amorphous SiO2 with 4.1 OH per nm², band of the Mo-Cl stretch of Cl bonded to Mo (mixed with the skeletal bend at Si bonded to four O; skeletal bend at Mo bonded to four Cl and two O; 2 modes per cell) at the reacting site before the step O-H* + O-MoCl4* → (O)2MoCl3* + HCl (earlier: MoCl5 binds at O-H and loses Cl as HCl), 1.5 nm² cell by rev-vdW-DF2 (remark: one small patch, and a learned potential made the glass) => average interatomic distance in the bonds that stretch 2.248 angstrom